Calculated properties

| Compound | Symmetry | Case | Theory | Remark | Result |
|---|---|---|---|---|---|
| RhIn4 | P4/mmm | (001) surface, 6.0 Å film | r2SCAN | - | theoretical bandgap energy 0.00 eV |
| CaTe3Y2 | P-3m1, #164 | - | vdW-DF2 | - | density of states N(E) averaged over approximately E_F ± 0.2 eV 0.402 states/eV per atom |
| Hf4N4Ta(001) surface | I4/m, #87 | 9.1 Å film | MACE-MPA-0 (machine-learned potential) | - | surface formation energy 1.51 J m⁻² |
| MgO4SnZn | Imma, #74 | - | SevenNet-0 (machine-learned potential) | - | bulk modulus B_0 134 GPa |
| GaN2Ti4 | Cmcm, #63 | - | LDA | - | density of states N(E) averaged over approximately E_F ± 0.4 eV 0.486 states/eV per atom |
| SbSiV(100) surface | P4/nmm, #129 | 5.3 Å film | r2SCAN | - | magnetic moment 0.45 μ_B/atom |
| CoPt9Sn2 | P4/mmm | neutral Pt-on-Sn antisite, 24-atom cell | PBEsol | not the ground state; doubtful | total spin moment per cell 6.986 Bohr magnetons |
| Al2InTi3 | P4/mmm, #123 | - | PET-MAD-S 1.6 (machine-learned potential) | without LO-TO splitting | maximum zone-center phonon frequency (no LO-TO splitting) 325 1/cm |